Task: estimate the ωB97X-D3(BJ) result for AlH<sub>2</sub>F + SiH<sub>4</sub> → AlH<sub>3</sub> + SiH<sub>3</sub>F (gas-phase ligand exchange).
Answer: length of the new aluminum–hydrogen bond in the first reaction product 1.59 Å, Al-H Mayer BO (bond formed, product 1) 0.95, first product's Hirshfeld charge on aluminum 0.49 e, newly formed Si–F bond distance in product 2 1.61 Å, second-product Mayer bond order for the newly created Si–F bond 1.06 and Hirshfeld partial charge q(Si) in the second product 0.43 e

Task: estimate the ωB97X-D3(BJ) result for AlHCl<sub>2</sub> + BH<sub>3</sub> → AlH<sub>2</sub>Cl + BH<sub>2</sub>Cl (gas-phase ligand exchange).
Answer: length of the new aluminum–hydrogen bond in the first reaction product 1.57 Å, Al-H Mayer BO (bond formed, product 1) 0.95 and first product's Hirshfeld charge on aluminum 0.52 e